DFT results

Task: estimate the r2SCAN+rVV10 result for LiSc3Se4 (I4/mmm).
Answer: shear modulus 51 GPa and Young's modulus 126 GPa

Q: What does r2SCAN give for LiMg14AlO16 (Pmmm)?
A: The shear modulus is 133 GPa and the Young's modulus is 315 GPa.

Q: What does r2SCAN+rVV10 give for FeGa2F9 (P-3c1)?
A: The shear modulus is 48 GPa and the Young's modulus is 107 GPa.

Task: estimate the r2SCAN+U result for Sc2Ti2O7 (C2/m).
Answer: shear modulus 52 GPa and Young's modulus 138 GPa

Q: What does r2SCAN+rVV10 give for eitelite Na2Mg(CO3)2?
A: The shear modulus is 43 GPa and the Young's modulus is 110 GPa.

Q: What does r2SCAN give for ScAlCO (P63mc)?
A: The shear modulus is 128 GPa and the Young's modulus is 312 GPa.

Task: estimate the r2SCAN result for Pr2NiIr3 (R-3m).
Answer: shear modulus 63 GPa and Young's modulus 169 GPa

Task: estimate the r2SCAN result for GdNi9In2 (P4/mbm).
Answer: shear modulus 69 GPa and Young's modulus 180 GPa

Task: estimate the r2SCAN+rVV10 result for Hg8Cd3WTe8S4 (Cm).
Answer: shear modulus 11 GPa and Young's modulus 29 GPa

Task: estimate the r2SCAN result for NiCd (Fd-3m).
Answer: shear modulus 42 GPa and Young's modulus 112 GPa

Task: estimate the r2SCAN result for Ir3InGa2 (P4/mmm).
Answer: shear modulus 81 GPa and Young's modulus 216 GPa

Q: What does r2SCAN give for Sc2AsS (Pnma)?
A: The shear modulus is 61 GPa and the Young's modulus is 150 GPa.

Task: estimate the r2SCAN+rVV10 result for K2Cu2SnTe4 (Fmm2).
Answer: shear modulus 17 GPa and Young's modulus 43 GPa

Q: What does r2SCAN give for Cs2Te2 (Pbam)?
A: The shear modulus is 8 GPa and the Young's modulus is 20 GPa.

Q: What does r2SCAN+rVV10 give for potassium aluminate (I-42d)?
A: The shear modulus is 36 GPa and the Young's modulus is 93 GPa.

Q: What does r2SCAN give for Gd3GaO6 (Cmc21)?
A: The shear modulus is 62 GPa and the Young's modulus is 163 GPa.

Task: estimate the r2SCAN+rVV10 result for Ge5Te7 (C2/m).
Answer: shear modulus 13 GPa and Young's modulus 34 GPa

Q: What does r2SCAN give for V4W3Al (Im-3m)?
A: The shear modulus is 110 GPa and the Young's modulus is 287 GPa.

Task: estimate the r2SCAN result for Ta3W2 (I4/mmm).
Answer: shear modulus 64 GPa and Young's modulus 177 GPa
Experimentally, Ta0.6W0.4 (alloy, Im-3m) has a Young's modulus of 290 GPa (polycrystal, powder metallurgy, read from smoothed curve).

Task: estimate the r2SCAN result for CuSe2 (Pnnm).
Answer: shear modulus 27 GPa and Young's modulus 72 GPa

Q: What does r2SCAN+rVV10 give for La2Bi (I4/mmm)?
A: The shear modulus is 29 GPa and the Young's modulus is 73 GPa.

Task: estimate the r2SCAN result for TbPt7Ge2 (I4/mmm).
Answer: shear modulus 61 GPa and Young's modulus 166 GPa

Task: estimate the r2SCAN+rVV10 result for TmP5 (P21/m).
Answer: shear modulus 51 GPa and Young's modulus 125 GPa

Q: What does r2SCAN+U give for Na12Co4GeO4(CO3)4(PO4)3 (P1)?
A: The shear modulus is 22 GPa and the Young's modulus is 59 GPa.